Calculations on ZrNbI6 (C2/m, No. 12) with r2SCAN+D3(BJ) yield a unit-cell parameter a of 7.274 angstrom, a b-axis length of 12.60 angstrom, a lattice parameter c of 6.356 angstrom, a density ρ of 5.389 g cm⁻³, a mean NN distance of 2.856 angstrom and an average distance from Zr to its 8 nearest neighbors of 2.963 angstrom.